[r²SCAN] O-deficient site (V_O) with 2 F added, close to the a-Al₂O₃/a-InGaZn₄O₇ interface, depth in a-InGaZn₄O₇ = 6.4 Å, relative to interface 1 (remark: one site in one model; shallow levels aren't counted): only stable charge state within the gap of amorphous InGaZn₄O₇ = 0.00 e
[TASK] O vacancy with added H and F near the interface of amorphous HfO₂ on amorphous InGaZn₄O₇, depth in a-HfO₂ = 0.2 Å, relative to interface 1 (remark: one site in one model; shallow levels aren't counted; includes a wider rearrangement of the stack): only stable charge state within the gap of amorphous InGaZn₄O₇ = 2 e